Relaxed structures from a DFT study of Au on Ga's site at the As core of the 90° Shockley partial in GaAs (F-43m)

They can include metastable forms and reference structures, such as a clean host or a free molecule. Learned potentials proposed many of the starting structures, and made any amorphous part.

The defect in the dipole's cell (As288AuGa287, charge -3, net moment 1 μB), relaxed in r2SCAN:
576
Lattice="19.6274 -19.6999 0.0151 21.968 19.6999 -0.0305 0 0 16.0337" pbc="T T T"
As 20.431 -16.828 0.027
Ga 22.717 -15.996 0.021
As 15.671 -13.541 0.016
As 22.622 -13.537 0.012
Ga 17.987 -12.719 0.018
As 17.964 -10.254 0.011
As 10.979 -10.248 0.026
Ga 20.282 -9.437 0.007
As 20.322 -6.977 0.005
Ga 22.64 -6.151 -0.002
Ga 29.522 -6.167 0.003
Ga 8.596 -6.113 0.021
Ga 15.699 -6.139 0.002
As 36.243 -3.816 0.005
As 8.504 -3.655 0.022
Ga 3.815 -2.866 0.027
Ga 18.186 -2.868 -0.002
As 18.527 -0.424 -0.003
As 38.262 -0.444 -0.006
As 35.422 2.791 -0.003
As 21.14 2.869 -0.009
Ga 30.581 3.658 0.042
Ga 37.717 3.69 0.003
Ga 16.642 3.754 -0.005
As 30.585 6.145 0.036
As 16.711 6.188 -0.001
As 23.586 6.159 -0.007
Ga 19.007 6.992 -0.006
Ga 25.921 6.971 -0.004
Ga 32.936 6.955 -0.005
As 19.025 9.436 0.001
As 25.95 9.436 -0.002
Ga 14.43 10.223 0.013
Ga 21.324 10.262 -0.004
Ga 28.274 10.267 0.008
As 14.403 12.655 0.046
As 21.285 12.714 -0.001
As 28.246 12.732 -0.003
Ga 16.695 13.46 -0.001
Ga 23.586 13.541 -0.004
As 23.482 15.994 -0.005
Ga 18.856 16.796 -0.002
As 3.474 -0.414 0.1
Ga 1.138 0.415 0.055
Ga 7.912 0.401 0.062
Ga 31.921 -2.923 0.195
Ga 13.885 0.622 0.269
As 32.53 -0.557 0.694
Ga 11.643 0.613 1.303
As 34.761 -0.639 1.814
Ga 12.177 -6.048 1.946
As 12.24 -3.565 1.854
As 28.795 -0.466 1.903
Ga 24.326 0.419 1.918
As 10.969 2.935 1.895
Ga 8.703 7.018 1.943
As 16.974 -16.826 2.026
Ga 19.272 -15.994 2.029
As 19.164 -13.537 2.019
As 26.045 -13.503 1.99
Ga 14.457 -12.759 2.019
Ga 21.467 -12.718 2.014
As 14.46 -10.268 2.013
As 21.437 -10.261 2.008
As 28.307 -10.253 1.984
Ga 30.617 -9.495 1.993
Ga 9.818 -9.386 2.033
Ga 16.792 -9.439 2.017
Ga 23.739 -9.43 2.004
As 30.611 -7.074 1.995
As 16.836 -6.967 2.02
As 23.771 -6.979 2
As 9.828 -6.892 2.021
Ga 19.172 -6.155 2.01
Ga 26.078 -6.165 1.989
As 5.03 -3.667 2.038
As 19.301 -3.694 2.013
As 26.174 -3.713 1.981
Ga 35.124 -3.049 2.029
Ga 21.64 -2.86 1.993
Ga 28.486 -2.918 1.979
Ga 14.681 -2.807 1.979
As 21.964 -0.412 1.98
Ga 17.496 0.412 2.027
Ga 39.287 0.418 2.009
As 4.238 2.873 2.009
As 17.715 2.869 2
As 24.634 2.869 1.98
Ga 34.133 3.535 1.994
Ga 20.02 3.697 1.999
Ga 27.016 3.655 1.98
Ga 6.49 3.757 1.965
Ga 13.211 3.824 1.966
As 27.09 6.134 1.996
As 34.094 6.056 1.993
As 13.27 6.242 1.996
As 20.129 6.153 2
Ga 15.575 6.991 2.003
Ga 22.441 6.983 1.999
Ga 29.434 6.968 2.039
As 15.581 9.423 2.015
As 22.475 9.441 2.002
As 29.457 9.453 2.019
Ga 17.874 10.239 2.01
Ga 24.791 10.269 2.003
As 17.836 12.679 2.017
As 24.765 12.73 2.003
Ga 20.118 13.522 2.005
Ga 27.081 13.572 2.007
As 20.012 15.971 2.003
Ga 22.287 16.814 1.998
As 21.979 19.271 2.012
Ga 32.902 -6.294 2.101
Ga 7.349 -2.789 2.071
As 15.207 -0.398 2.058
Ga 4.664 0.425 2.083
As 31.687 2.758 2.088
As 32.863 -3.879 2.205
As 7.046 -0.335 2.211
Ga 31.079 0.336 2.39
As 11.754 -0.358 3.633
Ga 11.191 -2.747 3.915
Ga 27.665 0.387 3.878
Ga 35.698 0.381 3.932
Ga 9.857 3.806 3.925
As 9.846 6.236 3.939
As 20.435 -16.827 4.033
Ga 22.724 -15.997 4.03
As 15.666 -13.554 4.022
As 22.614 -13.545 4.019
Ga 17.985 -12.728 4.021
Ga 24.905 -12.72 4.009
As 10.979 -10.267 4.029
As 17.964 -10.265 4.016
As 24.863 -10.275 4.006
Ga 27.159 -9.472 3.993
Ga 13.3 -9.394 4.009
Ga 20.282 -9.445 4.011
As 20.323 -6.986 4.008
As 27.158 -7.042 3.996
As 13.321 -6.9 3.986
Ga 29.47 -6.322 3.997
Ga 22.638 -6.155 4.001
Ga 15.676 -6.111 4.022
Ga 8.675 -6 4.033
As 29.458 -3.912 3.979
As 22.758 -3.7 3.993
As 15.774 -3.643 4.029
As 8.703 -3.491 4.037
Ga 3.787 -2.874 4.029
Ga 18.156 -2.85 4.014
Ga 25.077 -2.875 3.98
As 3.454 -0.419 4.031
As 25.349 -0.423 3.958
As 38.095 -0.435 3.957
Ga 1.132 0.417 4.021
Ga 14.052 0.399 4.045
Ga 20.863 0.417 4.014
As 28.153 2.821 4.009
As 35.404 2.836 3.998
As 14.283 2.872 3.954
As 21.152 2.868 3.998
As 7.574 3 3.994
Ga 16.579 3.686 3.997
Ga 23.49 3.696 3.988
Ga 37.734 3.68 3.991
As 16.681 6.14 4.006
As 23.598 6.16 3.997
Ga 32.941 6.931 4.006
Ga 12.137 7.024 3.998
Ga 18.983 6.961 4.004
Ga 25.933 6.981 3.996
As 12.129 9.447 4.002
As 19.013 9.411 4.01
As 25.973 9.455 4.002
Ga 14.442 10.197 4.032
Ga 21.311 10.249 4.007
Ga 28.301 10.31 4.015
As 21.274 12.703 4.009
As 28.307 12.794 4.007
Ga 16.69 13.482 4.03
Ga 23.574 13.531 4.004
As 23.462 15.985 4.002
Ga 18.85 16.813 4.001
As 36.237 -3.777 4.061
As 18.514 -0.407 4.072
Ga 30.586 3.604 4.092
As 30.592 6.1 4.058
As 14.424 12.617 4.07
Ga 31.679 -3.039 4.197
Ga 8.08 0.613 4.295
As 31.127 -0.641 4.687
Ga 10.315 0.606 5.33
As 28.842 -0.631 5.757
As 10.942 2.929 5.907
As 16.948 -16.833 6.035
Ga 19.256 -16.006 6.034
As 19.151 -13.547 6.029
As 26.042 -13.503 6.026
Ga 14.496 -12.717 6.028
Ga 21.458 -12.729 6.024
As 21.424 -10.271 6.019
As 28.307 -10.259 5.997
As 14.478 -10.242 6.011
Ga 30.61 -9.476 6.022
Ga 9.819 -9.4 6.034
Ga 16.807 -9.431 6.019
Ga 23.726 -9.446 6.008
As 30.599 -7.054 6.028
As 16.849 -6.969 6.011
As 23.749 -6.997 6.008
As 9.828 -6.904 6.033
Ga 19.182 -6.156 6.011
Ga 26.056 -6.203 6.003
Ga 12.173 -6.054 6.011
As 26.117 -3.759 5.997
As 5.004 -3.694 6.023
As 19.312 -3.7 6.004
As 12.227 -3.565 6.007
Ga 28.421 -3.033 5.971
Ga 21.65 -2.868 6.001
Ga 35.059 -2.923 6.037
Ga 7.309 -2.808 6.02
As 34.761 -0.465 5.989
As 21.977 -0.421 6.006
Ga 24.299 0.43 5.981
Ga 39.242 0.407 5.973
As 4.232 2.877 6.022
As 17.692 2.865 6.007
As 24.622 2.876 5.998
Ga 13.232 3.72 5.968
Ga 20.012 3.683 5.999
Ga 26.99 3.685 5.991
Ga 34.23 3.662 6.044
Ga 6.495 3.758 6.023
As 20.124 6.142 6.005
As 34.147 6.137 6.016
As 13.257 6.168 5.987
As 27.081 6.153 6.007
Ga 8.707 7.006 5.961
Ga 15.557 6.963 6.014
Ga 22.437 6.971 6
Ga 29.43 6.965 6.042
As 15.576 9.4 6.034
As 22.472 9.43 6.006
As 29.456 9.449 6.021
Ga 17.869 10.228 6.015
Ga 24.787 10.254 6.004
As 17.838 12.67 6.025
As 24.755 12.714 6.004
Ga 20.115 13.531 6.011
Ga 27.066 13.554 6.002
As 20.01 15.985 6.009
Ga 22.288 16.825 6.005
As 21.981 19.284 5.991
Ga 32.898 -6.281 6.077
As 32.849 -3.86 6.142
Ga 14.637 -2.78 6.056
As 6.76 -0.398 6.098
Ga 4.481 0.415 6.064
Ga 17.317 0.42 6.067
As 31.894 2.822 6.115
As 14.924 -0.33 6.197
Ga 32.468 0.416 6.401
As 10.204 -0.384 7.638
Ga 10.816 -2.772 7.915
As 25.478 -0.424 7.926
Ga 27.881 0.4 7.883
Ga 9.872 3.777 7.927
As 20.425 -16.829 8.04
Ga 22.713 -16 8.036
As 15.668 -13.545 8.039
As 22.616 -13.543 8.028
Ga 17.985 -12.722 8.037
Ga 24.897 -12.683 8.018
As 10.979 -10.262 8.043
As 17.961 -10.257 8.029
As 24.869 -10.243 8.015
Ga 13.309 -9.424 8.021
Ga 20.28 -9.44 8.024
Ga 27.173 -9.443 8.001
As 20.318 -6.98 8.022
As 27.184 -7.005 8.01
As 13.351 -6.946 7.994
Ga 22.636 -6.155 8.015
Ga 29.488 -6.216 8.028
Ga 8.597 -6.114 8.037
Ga 15.699 -6.143 8.018
As 29.521 -3.782 8.014
As 36.21 -3.766 8.031
As 8.506 -3.656 8.039
As 15.827 -3.685 8.011
As 22.756 -3.697 8.011
Ga 3.814 -2.863 8.039
Ga 18.187 -2.871 8.013
Ga 25.079 -2.866 8.002
As 18.526 -0.426 8.011
As 38.204 -0.436 8.002
Ga 35.863 0.339 8.024
Ga 1.124 0.413 8.05
Ga 20.848 0.417 7.991
As 28.187 2.846 7.972
As 35.427 2.805 8.041
As 7.63 2.882 8.003
As 21.14 2.866 8.005
As 14.359 3.004 8.006
Ga 23.475 3.7 8.001
Ga 37.73 3.687 8.026
Ga 16.641 3.753 8.014
As 30.599 6.097 8.04
As 9.841 6.21 7.96
As 16.711 6.187 8.02
As 23.584 6.157 8.008
Ga 32.94 6.938 8.03
Ga 12.139 6.99 7.989
Ga 19.007 6.989 8.011
Ga 25.918 6.97 8.013
As 12.133 9.417 7.998
As 19.027 9.432 8.017
As 25.95 9.435 8.013
Ga 14.431 10.219 8.035
Ga 21.324 10.263 8.011
Ga 28.274 10.268 8.022
As 21.286 12.715 8.012
As 28.246 12.733 8.011
Ga 16.677 13.495 8.016
Ga 23.586 13.542 8.009
As 23.483 15.996 8.004
Ga 18.836 16.805 8.012
As 3.465 -0.413 8.103
Ga 7.915 0.401 8.078
Ga 30.606 3.598 8.094
As 14.4 12.651 8.075
Ga 31.814 -3.003 8.176
Ga 13.886 0.622 8.286
As 32.27 -0.652 8.569
Ga 11.644 0.614 9.321
As 12.24 -3.565 9.87
Ga 24.311 0.419 9.938
As 10.969 2.935 9.913
Ga 19.265 -15.997 10.046
As 19.162 -13.54 10.037
As 26.044 -13.504 10.006
Ga 14.456 -12.763 10.048
Ga 21.465 -12.721 10.031
As 14.46 -10.271 10.033
As 21.433 -10.265 10.026
As 28.307 -10.253 10.001
Ga 30.617 -9.491 10.014
Ga 9.818 -9.389 10.049
Ga 16.791 -9.441 10.036
Ga 23.734 -9.435 10.023
As 30.61 -7.071 10.018
As 16.835 -6.969 10.037
As 23.762 -6.985 10.019
As 9.829 -6.894 10.036
Ga 19.171 -6.156 10.028
Ga 26.068 -6.174 10.013
Ga 12.177 -6.049 9.963
As 19.3 -3.695 10.031
As 26.156 -3.723 10.007
Ga 21.639 -2.862 10.014
Ga 28.463 -2.93 10.023
Ga 35.102 -2.923 10.048
Ga 14.682 -2.808 9.995
As 28.733 -0.478 9.952
As 34.687 -0.525 9.96
As 21.955 -0.414 9.994
Ga 17.498 0.41 10.044
Ga 39.296 0.414 10.009
As 4.236 2.873 10.024
As 17.716 2.868 10.017
As 24.633 2.868 9.993
Ga 20.021 3.695 10.015
Ga 27.014 3.658 10.004
Ga 6.489 3.756 9.981
Ga 13.211 3.826 9.984
As 34.095 6.046 10.029
As 27.09 6.136 10.008
As 13.27 6.243 10.015
As 20.131 6.15 10.016
Ga 8.702 7.018 9.961
Ga 15.574 6.995 10.024
Ga 22.441 6.983 10.015
Ga 29.438 6.959 10.043
As 15.579 9.428 10.038
As 22.476 9.441 10.017
As 29.459 9.446 10.022
Ga 17.872 10.244 10.019
Ga 24.791 10.269 10.017
As 17.834 12.684 10.017
As 24.764 12.731 10.016
Ga 20.117 13.525 10.015
Ga 27.08 13.573 10.021
As 20.012 15.973 10.007
Ga 22.287 16.813 10.004
As 21.986 19.27 10.007
As 16.968 -16.829 10.051
Ga 32.893 -6.253 10.115
As 5.029 -3.666 10.051
Ga 7.348 -2.789 10.086
As 15.208 -0.398 10.075
Ga 4.657 0.425 10.091
As 31.695 2.726 10.134
Ga 34.141 3.519 10.059
As 32.857 -3.837 10.198
As 7.041 -0.334 10.224
Ga 31.022 0.301 10.412
As 11.754 -0.358 11.65
Ga 11.19 -2.747 11.931
Ga 27.625 0.391 11.922
Ga 9.857 3.808 11.943
As 20.432 -16.828 12.049
Ga 22.721 -15.998 12.046
As 15.672 -13.552 12.046
As 22.614 -13.546 12.036
Ga 17.986 -12.727 12.04
Ga 24.905 -12.72 12.025
As 10.979 -10.261 12.046
As 17.966 -10.263 12.035
As 24.864 -10.275 12.023
Ga 27.16 -9.468 12.01
Ga 13.3 -9.39 12.027
Ga 20.283 -9.444 12.03
As 20.323 -6.986 12.027
As 27.162 -7.039 12.015
As 13.321 -6.897 12.002
Ga 29.471 -6.301 12.017
Ga 22.636 -6.155 12.021
Ga 15.677 -6.11 12.039
Ga 8.674 -5.999 12.047
As 29.487 -3.897 12.004
As 36.252 -3.779 12.032
As 22.755 -3.701 12.016
As 15.774 -3.642 12.046
Ga 3.785 -2.876 12.043
Ga 18.157 -2.85 12.032
Ga 25.073 -2.876 12.01
As 3.455 -0.42 12.043
As 25.32 -0.423 11.98
As 38.211 -0.436 11.999
Ga 1.134 0.415 12.028
Ga 20.865 0.417 12.034
Ga 35.842 0.362 11.959
As 28.145 2.824 12.022
As 14.284 2.872 11.971
As 21.153 2.868 12.014
As 7.573 3.001 12.011
Ga 16.58 3.686 12.014
Ga 23.491 3.696 12.004
Ga 37.718 3.679 12.022
As 16.682 6.14 12.023
As 9.847 6.239 11.957
As 23.6 6.16 12.012
Ga 32.939 6.937 12.035
Ga 12.137 7.029 12.016
Ga 18.984 6.962 12.018
Ga 25.935 6.983 12.011
As 19.013 9.413 12.02
As 12.131 9.452 12.021
As 25.972 9.457 12.016
Ga 14.437 10.224 12.048
Ga 21.311 10.25 12.021
Ga 28.303 10.307 12.024
As 21.274 12.703 12.02
As 28.306 12.792 12.018
Ga 16.693 13.491 12.026
Ga 23.573 13.532 12.018
As 23.46 15.985 12.014
Ga 18.866 16.813 12.015
As 8.701 -3.49 12.052
As 18.515 -0.407 12.089
Ga 14.053 0.398 12.062
As 35.41 2.813 12.057
Ga 30.579 3.629 12.122
As 30.584 6.119 12.059
As 14.417 12.648 12.084
Ga 31.689 -2.929 12.18
Ga 8.074 0.613 12.311
As 31.253 -0.551 12.741
Ga 10.312 0.605 13.345
As 28.865 -0.619 13.743
As 10.941 2.928 13.923
As 19.156 -13.546 14.047
As 26.044 -13.5 14.043
Ga 14.493 -12.702 14.044
Ga 21.461 -12.726 14.042
As 21.428 -10.269 14.037
As 28.312 -10.251 14.014
As 14.484 -10.23 14.028
Ga 30.614 -9.46 14.039
Ga 9.818 -9.392 14.049
Ga 16.811 -9.423 14.036
Ga 23.729 -9.442 14.026
As 16.852 -6.963 14.028
As 23.755 -6.995 14.026
As 30.613 -7.036 14.041
As 9.827 -6.898 14.049
Ga 19.184 -6.152 14.03
Ga 26.061 -6.197 14.02
Ga 12.173 -6.05 14.027
As 26.137 -3.757 14.017
As 5.002 -3.696 14.039
As 19.312 -3.698 14.023
As 12.227 -3.562 14.024
Ga 28.437 -3.001 13.983
Ga 35.129 -2.952 14.034
Ga 21.649 -2.866 14.022
Ga 7.307 -2.809 14.036
As 34.892 -0.542 13.963
As 21.975 -0.42 14.03
Ga 24.296 0.431 14.01
Ga 39.315 0.408 14.005
As 4.231 2.878 14.039
As 17.694 2.865 14.024
As 24.619 2.878 14.016
Ga 13.232 3.72 13.985
Ga 20.014 3.685 14.016
Ga 26.986 3.689 14.004
Ga 6.494 3.759 14.04
As 20.125 6.145 14.021
As 34.155 6.145 14.035
As 13.258 6.168 14.003
As 27.081 6.158 14.023
Ga 8.709 7.012 13.978
Ga 15.556 6.968 14.027
Ga 22.44 6.972 14.017
As 15.575 9.407 14.044
As 22.472 9.431 14.022
As 29.454 9.459 14.035
Ga 17.871 10.227 14.026
Ga 24.788 10.255 14.021
As 17.841 12.666 14.025
As 24.753 12.715 14.02
Ga 20.119 13.525 14.027
Ga 27.067 13.55 14.017
As 20.019 15.976 14.024
Ga 22.295 16.821 14.024
As 22.032 19.282 14.024
As 16.954 -16.837 14.059
Ga 19.255 -16.005 14.054
Ga 32.9 -6.219 14.094
As 32.873 -3.796 14.142
Ga 14.637 -2.779 14.073
As 6.756 -0.398 14.115
Ga 4.475 0.414 14.083
Ga 17.32 0.42 14.085
As 31.82 2.899 14.127
Ga 34.161 3.648 14.055
Ga 29.428 6.978 14.052
As 14.926 -0.329 14.213
Au 32.723 0.602 14.448
As 10.202 -0.384 15.654
Ga 27.915 0.397 15.847
Ga 10.814 -2.772 15.932
As 25.5 -0.418 15.947
Ga 35.938 0.341 15.929
Ga 9.871 3.777 15.943
Ga 24.904 -12.674 16.035
As 24.881 -10.231 16.031
Ga 13.309 -9.416 16.035
Ga 27.187 -9.423 16.017
As 27.214 -6.978 16.024
As 13.352 -6.94 16.011
As 15.827 -3.682 16.029
As 22.764 -3.693 16.027
As 29.601 -3.717 16.022
Ga 25.088 -2.857 16.01
Ga 20.849 0.419 16.014
As 7.629 2.882 16.019
As 28.18 2.851 15.986
As 14.359 3.003 16.022
Ga 23.477 3.702 16.019
As 9.841 6.21 15.976
Ga 12.139 6.99 16.004
As 12.134 9.418 16.012
